{"compound": "a-HfO₂ with 6.7 F/nm²", "system": "reaction Hf* + F* + SiH4(g) → HfH* + SiH3F(g) at a top Hf atom (originally bonded to 5 F and 1 O), 1.19 nm² supercell", "method": "r²SCAN+rVV10", "remark": "not checked against measurements; one patch of a glass that a learned potential made; the surface is metastable, as it has a lower form", "ligand uptake energy (negative = exothermic) [eV]": 1.00}
{"compound": "β-Si₃N₄", "system": "niobium replacing silicon (NbSi), net spin moment: 0 μB for charge +1, 1 μB for charge 0", "method": "r²SCAN", "remark": "such barriers missed their lab check, and real ones can be far lower", "classical barrier to electron trapping by the defect in charge state +1, from configuration-coordinate curves [eV]": 2.39, "Marcus-theory energy barrier to electron capture, initial charge +1 [eV]": 1.86, "classical h⁺ capture barrier (CCD curve crossing, q_initial = 0) [eV]": 0.72, "Marcus barrier for hole capture in charge state 0 [eV]": 0.68}
{"compound": "bare amorphous InGaZnO4", "system": "surface Ga atom (bonded to 3 O, and to F of the adsorbate; 1.2 Å below the adsorbate-free surface's top heavy atom) beside intact adsorbed WF6, coverage 0.86 per nm²", "method": "HSE06 ΔSCF on r²SCAN+rVV10 geometries", "remark": "its lab check passed, but had no case like this; one small patch, and a learned potential made the glass; partly dissociated, with a bond stretched by over 18%; a bond of the surface opens", "Ga 2p3/2 relative binding energy (substrate line set to zero) [eV]": 1.15}
{"compound": "the gas-phase reaction Si(CH3)3(N(CH3)2) + Si(OCH3)(OSiH3)3 → Si(CH3)3(OSi(OSiH3)3) + N(CH3)3", "system": "second reactant: a molecular model of a methoxy group; surface modeled: silica", "method": "PBE0-D3(BJ)//ωB97X-D3(BJ)", "remark": "not checked against measurements", "singlet TS enthalpy relative to isolated reactants (T = 298 K) [kJ mol⁻¹]": 257.3}